tantalum vanadium carbide (Ta2VC3) in No. 12, (10-1) surface
functional: r²SCAN
surface energy γ: 1.62 J m⁻²

CsTlF4 in Pbcm, Co on Tl's site
functional: r2SCAN, against HSE06's band edges
defect PL peak position: 3.06 eV
defect capture barrier Eb (classical): 2.53 eV

Ba3GeO4 in No. 31
functional: r2SCAN+rVV10
formation energy per atom: -2.52 eV atom⁻¹

LuPt in Pnma
functional: r²SCAN
average vacancy-set energy: 1.93 eV